Simulation summary

| Compound | Symmetry | System | Theory | Mean atomic volume [Å^3/atom] |
|---|---|---|---|---|
| CuZn2ScSe4 | I-42m | -3% biaxial strain in the (001) plane | PET-OMAD-S (machine-learned potential) | 22.5 |
| Ga3AlAs4 | P-4m2 | +2% biaxial strain in the (001) plane | PET-OMat-S (machine-learned potential) | 24.3 |
| HgCdSe₂ | P4̄m2 | - | DFT-PBEsol | 29.1 |
| Sn₂CoPdSb₄ | C2/m | - | DFT-PBE | 25.4 |
| GaInSe₂ | R3m | under biaxial strain of -0.8% in the (0001) plane | PBE+D3(BJ) | 26.4 |
| In₃Pd₄Au | P6̄m2 | - | DFT-PBEsol | 18.1 |
| Nb₃HfO₈ | Immm | - | MACE-MPA-0 (machine-learned potential) | 12.4 |
| SnHf₂Cd₃O₉ | P3m1 | - | DFT-PBEsol | 13.6 |
| Al4GaB7N12 | P3m1 | - | DFT-r2SCAN | 7.8 |
| Al₈Co₂MgCa | Cmmm | - | DFT-PBE | 17.8 |
| Au₂Zr | I4/mmm | - | DFT-PBEsol | 18.2 |
| Hf₂CN | Pm | - | CHGNet 0.3.0 (machine-learned potential) | 12.1 |
| V₂TaN₃ | P6̄m2 | - | DFT-PBEsol | 9.2 |
| SnZrBa₂O₆ | P4/mmm | - | DFT-PBEsol | 14.4 |
| Al₂NP | P3m1 | under biaxial strain of -1% in the (112̄0) plane | DFT-PBE | 15.1 |
| Pt8In2Te | P4/mmm | -1.5% biaxial strain in the (001) plane | MACE-MPA-0 (machine-learned potential) | 17.3 |